Calculated properties

r²SCAN+rVV10 run on ordered NaI₀.₂Cl₀.₈ [I4/m] finished: electrons per atom (filled shells, I 5p) = 5.7, band centre from the valence band top (filled shells, I 5p) = -0.42 eV, electrons per atom (filled shells, Cl 3p) = 5.8, band centre from the valence band top (filled shells, Cl 3p) = -1.41 eV